Crystal; Symmetry; Case; Method; Calculated band gap Eg [eV]; experiment
BaSeO4 (barium selenate); F-43m; -; HSE06@PBE; 5.3; -
ZnCd2S2Se; P3m1; -; GW (G0W0@PBE); 1.7; -
Ga2InAlO6; R3; -; mBJ; 4.7; -
Al3Cu4Ag3; P3m1; biaxially strained by +4.5% in the (0001) plane; DFT (PBEsol); 0.0; -
GaIn4Sb2As3; R3m; -; rSCAN; 0.0; -
Pb2CaSrSe6; I-42m; -; DFT-LDA; 0.0; -
Ga4Te2SeS; P3m1; -; PBE+D3(BJ); 0.5; -
Al4TeSe2S; P3m1; -; HSE06@PBE; 1.2; -
AlGa4BAs6; Cm; -; DFT-LDA; 0.2; -
wurtzite gallium monoarsenide; P6_3mc; -; HSE06 hybrid DFT; 1.2; GaAs (F-43m): band gap = 1.42 eV (300 K, bulk)
TaBiCl8; P2; -; DFT-LDA; 2.2; -
ordered Ge1.5Si1.5N4; C2; biaxially strained by +2% in the (010) plane; HSE06@PBE; 4.0; -
GeSi2N4; Cc; -1% [001] uniaxial strain; DFT (PBEsol); 3.4; -
ordered Sc0.8Al0.2N; Immm; -; AM05; 0.1; -
Ga4AlAs5; Cm; +1% uniaxial strain along [010]; PBE0@PBE; 1.6; Al0.2Ga0.8As (alloy, F-43m): band gap = 1.7 eV (film, host layers of quantum well solar cell)
ordered AlSb0.25P0.75; P-43m; -; GW (G0W0@PBE); 1.2; -